First-principles data

Cu2ZnGeTe4 (space group I-42m), In_Ge, 1 of 4 replaced | HSE06 | calculated largest energy gap near the Fermi level: 0.200 eV | calculated electronic gap between occupied and empty levels: 0.000 eV
Sc4PdAu2Ga (space group R-3m), neutral Pd_Au, relative to the pure elements, supercell of 32 atoms | r²SCAN | formation energy: -0.19 eV
KRh2As2(100) (space group I4/mmm), slab thickness = 7.9 Å | GGA-PBEsol | DOS within ~0.2 eV of E_F: 0.693 states/eV per atom
nevskite (BiSe) (space group P-3m1), V substituting for Bi (site 1 of 3), 1 in 18 | r2SCAN+D3(BJ) (remark: doubtful: the moment doesn't fit the electron count, so bands are partly filled on this k-mesh) | calculated electronic gap between occupied and empty levels: 0.000 eV
Sc4ZrN4 (space group I4/m), neutral Vac_Zr, relative to the pure elements, supercell of 36 atoms | HSE06 (remark: doubtful: it includes the strain energy of another functional's geometry) | formation energy: 3.05 eV
SrCa4Au2(001) (space group P2_1/m), slab thickness = 8.1 Å | HSE06 | calculated band gap: 0.00 eV
Co4Ni3Cu3 (space group P3m1), Al_Co (site 3 of 4), x_Al = 25% | r²SCAN | DOS within ~0.4 eV of E_F: 0.835 states/eV per atom | spin polarization near the Fermi level: -53.42 % | total spin magnetic moment of the cell: 6.28 μB | largest single-site spin moment (m_max): 1.913 μB
Fr2AsCl5 (space group I4mm), Te_Cl (site 2 of 2), 1 of 20 replaced | GGA-PBEsol | total spin magnetic moment of the cell: 1 μB | largest single-site spin moment (m_max): 0.470 μB
Pt3SSe3Te2(010) (space group Cm), slab thickness = 7.8 Å | SG4 | DOS within ~0.2 eV of E_F: 0.506 states/eV per atom
Zr8In2C3N3 (space group P-3m1), neutral Vac_In, 48-atom host supercell | r²SCAN | mean radial shift ⟨Δr⟩ of the defect's first neighbours (negative if inward): -0.010 Å | maximum host-atom displacement: 0.062 Å
LaSnSe(100) (space group P4/nmm), slab thickness = 4.2 Å | HSE06 | IP: 5.01 eV
Ti3SnN (space group Cmcm) | HSE06 | DOS within ~0.4 eV of E_F: 0.444 states/eV per atom
Sr2Ru2O7 (space group I4_1/amd), N_O (next to 4 Sr), 1 of 28 replaced | GGA-PBEsol (remark: doubtful) | total spin magnetic moment of the cell: 2.355 μB
MgScIr4Ga2 (space group P4/mmm), neutral Ga_Mg, relative to the pure elements, supercell of 32 atoms | r2SCAN+SOC | formation energy: -0.27 eV
La2PdSb2 (space group P6_3mc), neutral Vac_La (site 1 of 2), 40-atom host supercell | GGA-PBEsol | DOS within ~0.4 eV of E_F: 0.386 states/eV per atom
YNi2Cu4, (101)-oriented slab, ~8 Å thick, indexed on the ordered crystal's axes | HSE06 | calculated band gap: 0.00 eV